Simulation summary

Calculations on the reaction Al(C2H5)3* + ScBr3* → Al(C2H5)3Br* + ScBr2* on the Al/Sc-terminated Al3Sc(111) surface with rev-vdW-DF2 (remark: this method missed its lab check; the saddle is only one stage's, and another may be higher; DFT didn't follow the whole path) yield an activation barrier from the separately adsorbed reactants of 1.49 eV.
With rev-vdW-DF2, we obtain for hydrogenation of the surface acac ligand to Hacac* by H2O*, leaving OH*, on Ru(10-11) (Hacac: acetylacetone (enol), acac: acetylacetonate) (remark: this method missed its lab check; the saddle is mainly another motion than the bond's breaking) an activation barrier from the separately adsorbed reactants of 0.56 eV.
Calculations on the reaction CHCHCHCHC* + O* → CCHCHCHC* + OH* on Ir(111) with RPBE//rev-vdW-DF2 (remark: a much lower path may exist) yield an activation barrier from the separately adsorbed reactants of 1.41 eV.
With rev-vdW-DF2, we obtain for Mo(CH2CHCH2)* + O* → Mo* + CH2CH(CH2)O* on Mo(321) (remark: this method missed its lab check; the saddle is only one stage's, and another may be higher; DFT didn't follow the whole path) an activation barrier from the separately adsorbed reactants of 2.66 eV.
With r2SCAN+rVV10//rev-vdW-DF2, we obtain for the reaction C2H5* + O* → C2H4* + OH* on the Rh(211) surface (remark: the same calculation in rev-vdW-DF2 missed its lab check; the slab's lower magnetic state isn't used) an activation barrier from the separately adsorbed reactants of 1.13 eV.
Calculations on the reaction W(CH3)F5* + H* → WF5* + CH4* on the W(110) surface with r2SCAN+rVV10//rev-vdW-DF2 (remark: the same calculation in rev-vdW-DF2 missed its lab check; only an estimate, as no saddle converged) yield an activation barrier from the separately adsorbed reactants of 0.12 eV.
Calculations on the reaction H2O* + Cl* → HCl* + OH* on the Ni(111) surface with optB88-vdW//rev-vdW-DF2 (remark: the same calculation in rev-vdW-DF2 missed its lab check) yield an activation barrier from the separately adsorbed reactants of 1.25 eV.
With rev-vdW-DF2, we obtain for the reaction MoO2Cl2* + Si* → MoO2Cl* + SiCl* on Si-terminated tetragonal MoSi2(112) (remark: this method missed its lab check; the surface itself rearranges) an activation barrier from the separately adsorbed reactants of 0.66 eV.